Simulation summary

We ran r2SCAN with semicore states on an O atom (bonded to 1 In and 2 Ga at 1.85 to 2.26 Å) in low-density a-InGaZnO4 (ρ = 5.53 g/cm³) (defect-free, melt-quenched sample 6) (remark: such values missed their lab check; a learned potential made the glass) and found that its ¹⁷O quadrupole coupling C_Q (eQV_zz/h) is 5.65 MHz.